Simulation summary

| Formula | Case | Theory | Remark | Result |
|---|---|---|---|---|
| aqueous hydrolysis of the Si-O bond of the silicon cluster model Si(SiH3)3-OH | 3 further explicit waters, in pure water, a second alternative to the lowest path found, associative path | ωB97M-V/SMD//B3LYP-D4 | this method missed its lab check | activation free energy at 25 °C (largest rise from the reactants or any earlier minimum) 103.9 kJ mol⁻¹ |
| N(CH3)4⁺-assisted Si–Ge cleavage by aqueous OH⁻ in the SiH(OH)2-GeH3 model of SiGe | microsolvated by 3 additional H2O, c(preassociated etchant) = 1 mol/L, associative path | ωB97M-V/SMD//B3LYP-D4 | this method missed its lab check; ωB97M-V's barriers for Ge and SiGe are far above those from measured etch rates | activation free energy at 25 °C (largest rise from the reactants or any earlier minimum) 44.8 kJ mol⁻¹; log10 of the pseudo-first-order Eyring rate constant per bond in s⁻¹ at 25 °C and 1 mol/L preassociated etchant 5.0 |
| aqueous cleavage of the Si-H bond of SiH-H on an edge of a ten-atom cage cut from silicon and capped with H, as on a (100) face (a cluster model of silicon) by OH⁻ with N(CH3)4⁺ | with 3 extra waters treated explicitly, 1 mol L⁻¹ preassembled etchant, via an associative path other than the lowest path identified | ωB97M-V/SMD//B3LYP-D4 | this method missed its lab check | activation free energy at 25 °C (largest rise from the reactants or any earlier minimum) 59.4 kJ mol⁻¹ |
| the aqueous cleavage of the Si-O bond of Si(OH)3-OPO(OH)2 (a cluster model of phosphosilicate glass) by HF2⁻ with NH4⁺ | 3 further explicit waters, etchant at 1 mol/L, its parts already together, associative path | LC-ωPBE-D3(BJ)/SMD//B3LYP-D4 | this method missed its lab check | activation free energy at 25 °C (largest rise from the reactants or any earlier minimum) 35.9 kJ mol⁻¹; log10 of the pseudo-first-order Eyring rate constant per bond in s⁻¹ at 25 °C and 1 mol/L preassociated etchant 6.5 |
| Ti-O bond cleavage of cluster Ti(OH)3-OTi(OH)3 (modelling TiO2) by aqueous oxalic acid | 3 extra explicit H2O, [etchant] = 1 M, incoming ligand coordinates to the metal first | ωB97M-V/C-PCM//B3LYP-D4 | this method missed its lab check; the metal has fewer neighbors than in many solids, so may react far more easily than its film; the metal may hold too few waters; ωB97M-V's barriers on metals are below measured ones; forms with a further bridge, which can be much lower, were left out | activation free energy at 25 °C (largest rise from the reactants or any earlier minimum) 56.9 kJ mol⁻¹; base-10 logarithm of the per-bond Eyring rate in s⁻¹ at 25 °C and an etchant concentration of 1 mol L⁻¹ 2.8 |
| Si(SiH3)2F-H + OH⁻ + N(CH3)4⁺ (aq), Si-H bond cleavage (Si cluster) | with 3 extra waters treated explicitly, 1 mol L⁻¹ preassembled etchant, via an associative path other than the lowest path identified | ωB97M-V/SMD//B3LYP-D4 | this method missed its lab check; rough, as a constrained structure stands in for a saddle | activation free energy at 25 °C (largest rise from the reactants or any earlier minimum) 54.3 kJ mol⁻¹ |
| aqueous Ge–Si oxidation reaction between H2SO5 and the GeH2(OH)–SiH3 molecular cluster model of SiGe | +3 explicit H2O, [preassociated etchant] = 1 M, stepwise oxidation | ωB97M-V/SMD//B3LYP-D4 | this method missed its lab check; ωB97M-V's barriers for Ge and SiGe are far above those from measured etch rates | activation free energy at 25 °C (largest rise from the reactants or any earlier minimum) 82.9 kJ mol⁻¹; log10 of the pseudo-first-order Eyring rate constant per bond in s⁻¹ at 25 °C and 1 mol/L preassociated etchant -1.7 |
| Si–O bond cleavage in water of the SiON model cluster Si(NH2)3–OSiH3 by two equivalents of HF | microsolvated by 3 additional H2O, c(preassociated etchant) = 1 mol/L, associative path | PBE0-D3(BJ)/SMD//B3LYP-D4 | this method missed its lab check; probably overstates the barrier, as another protonated group would leave first | activation free energy at 25 °C (largest rise from the reactants or any earlier minimum) 72.5 kJ mol⁻¹; log10 of the pseudo-first-order Eyring rate constant per bond in s⁻¹ at 25 °C and 1 mol/L preassociated etchant 0.1 |
| the aqueous cleavage of the Ge-Si bond of Ge(SiH3)2(OH)-SiH3 (a cluster model of SiGe) by HF with H3O⁺ | 3 further explicit waters, etchant at 1 mol/L, its parts already together, an alternative to the lowest path found, dissociative path | ωB97M-V/SMD//B3LYP-D4 | this method missed its lab check; rough, as a constrained structure stands in for a saddle; ωB97M-V's barriers for Ge and SiGe are far above those from measured etch rates | activation free energy at 25 °C (largest rise from the reactants or any earlier minimum) 177.3 kJ mol⁻¹ |
| the aqueous cleavage of the Si-O bond of SiF3-OHf(OH)3 (a cluster model of a silicate of Hf) by water (helped by H3PO4) | 3 further explicit waters, etchant at 1 mol/L, associative path | PBE0-D3(BJ)/SMD//B3LYP-D4 | this method missed its lab check; the metal has fewer neighbors than in many solids, so may react far more easily than its film; the metal may hold too few waters; forms with a further bridge, which can be much lower, were left out | Gibbs energy of activation at 25 °C taken as the largest increase from the reactants or any preceding minimum on or off the reaction path 55.3 kJ mol⁻¹; base-10 logarithm of the per-bond Eyring rate in s⁻¹ at 25 °C and an etchant concentration of 1 mol L⁻¹ 3.1 |
| scission by aqueous OH⁻ of the Hf–N bond in a HfF3-NHHf(OH)3 cluster modeling the oxidized surface of hafnium nitride | 3 extra explicit H2O, [etchant] = 1 M, hydrolysis pathway | ωB97M-V/SMD//B3LYP-D4 | this method missed its lab check; the metal has fewer neighbors than in many solids, so may react far more easily than its film; the metal may hold too few waters; ωB97M-V's barriers on metals are below measured ones; forms with a further bridge, which can be much lower, were left out | activation free energy at 25 °C (largest rise from the reactants or any earlier minimum) 85.2 kJ mol⁻¹; base-10 logarithm of the per-bond Eyring rate in s⁻¹ at 25 °C and an etchant concentration of 1 mol L⁻¹ -2.1 |
| HCl-mediated Al–N bond scission in the AlN model cluster AlF2(H2O)-NHAl(OH)2(H2O) in water | 1 M pre-complexed etchant, +3 explicit H2O, new metal-ligand bond forms first | ωB97M-V/SMD//B3LYP-D4 | this method missed its lab check; the metal has fewer neighbors than in many solids, so may react far more easily than its film; the metal may hold too few waters; ωB97M-V's barriers on metals are below measured ones; forms with a further bridge, which can be much lower, were left out | activation free energy at 25 °C (largest rise from the reactants or any earlier minimum) 73.4 kJ mol⁻¹; log10 of the pseudo-first-order Eyring rate constant per bond in s⁻¹ at 25 °C and 1 mol/L preassociated etchant -0.1 |
| aqueous cleavage of the Si-H bond of SiH-H on an edge of a ten-atom cage cut from silicon and capped with H, as on a (100) face (a cluster model of silicon) by HF with H3O⁺ | with 3 extra waters treated explicitly, 1 mol L⁻¹ preassembled etchant, direct pathway involving no adduct | ωB97M-V/C-PCM//B3LYP-D4 | this method missed its lab check | activation free energy at 25 °C (largest rise from the reactants or any earlier minimum) 114.2 kJ mol⁻¹; log10 of the pseudo-first-order Eyring rate constant per bond in s⁻¹ at 25 °C and 1 mol/L preassociated etchant -7.2 |
| HF2⁻ attack on Si(SiH3)(SnH3)(OH)–H (molecular model of SiGeSn) in water with rupture of the Si–H bond | microsolvated by 3 extra waters, 1 mol/L etchant, associative route | PBE0-D3(BJ)/SMD//B3LYP-D4 | this method missed its lab check | activation free energy at 25 °C (largest rise from the reactants or any earlier minimum) 62.7 kJ mol⁻¹; base-10 logarithm of the per-bond Eyring rate in s⁻¹ at 25 °C and an etchant concentration of 1 mol L⁻¹ 1.8 |
| H3O⁺-mediated Ta–O bond hydrolysis in TaO(OH)2–OTaO(OH)2 (Ta2O5 cluster model) in aqueous solution | 6 extra explicit H2O, [etchant] = 1 M, hydrolysis pathway | LC-ωPBE-D3(BJ)/SMD//B3LYP-D4 | this method missed its lab check; the metal has fewer neighbors than in many solids, so may react far more easily than its film; the metal may hold too few waters; ωB97M-V's barriers on metals are below measured ones; forms with a further bridge, which can be much lower, were left out | activation free energy at 25 °C (largest rise from the reactants or any earlier minimum) 66.4 kJ mol⁻¹; base-10 logarithm of the per-bond Eyring rate in s⁻¹ at 25 °C and an etchant concentration of 1 mol L⁻¹ 1.2 |
| Si-H bond cleavage in SiH(SiH3)2-H (Si cluster model) by aqueous F⁻ | no added explicit water, 1 mol L⁻¹ etchant, associative reaction path | LC-ωPBE-D3(BJ)/SMD//B3LYP-D4 | this method missed its lab check; rough, as its top isn't a saddle; with so few waters the barrier may be far off | activation free energy at 25 °C (largest rise from the reactants or any earlier minimum) 87.7 kJ mol⁻¹; base-10 logarithm of the per-bond Eyring rate in s⁻¹ at 25 °C and an etchant concentration of 1 mol L⁻¹ -2.6 |